Simulation summary

When unstrained CuAlO2 (delafossite, R-3m) is measured, the thermal conductivity is 3.5 W/(m K) (298 K, bulk material) and the thermal conductivity is 3.5 W/(m K) (298 K).
Task: estimate the PET-OMat-S (machine-learned potential) result for delafossite CuAlO2 (space group R-3m) (+1% biaxial strain in the (10-10) plane).
Answer: lowest optical phonon at the zone centre (negative if imaginary) 148.7 cm⁻¹, mean lattice thermal conductivity at 300 K 43.71 W/(m K), lattice thermal conductivity across the c axis at 300 K 37.67 W/(m K), lattice thermal conductivity along the c axis at 300 K 55.81 W/(m K) and mean lattice thermal conductivity at 300 K with a single isotope of each element 44.20 W/(m K)

Q: What does HSE06+BSE give for GeHfO4 (space group C2221, No. 20)?
A: The binding energy of the lowest direct exciton is 1.385 eV and the refractive index at 589 nm with excitons is 1.631.

Task: estimate the HISS result for InZrHf (space group P4/nmm, No. 129).
Answer: volume 23.1 Å³ per atom

Task: estimate the r²SCAN result for Mg4Mn4Si3Ge (space group I4mm) (remark: not the ground state).
Answer: energy of formation -0.23 eV per atom